Simulation summary

formula	system	functional	remark	minimum Si–O bond length [Å]	Si-O bond length (max) [Å]	substrate–adsorbate bond distance d(Si–O) [Å]
α-cristobalite SiO2(101) with 4.9 single silanols per nm²	surface Si atom (bonded to 3 O, and to O of the adsorbate; 1.9 Å below the adsorbate-free surface's top heavy atom) beside reacted MeCHO (turned into C2H5O2 (with OH from the slab, on Si)), coverage 0.61 per nm²	r2SCAN+rVV10	other products may be lower	1.61	1.62	1.61